First-principles data

## Ga2 Ir1 Ni6 Zn3(010) (space group Pmmm, #47), treated as non-magnetic
r2SCAN results
surface energy: 2.01 J m⁻²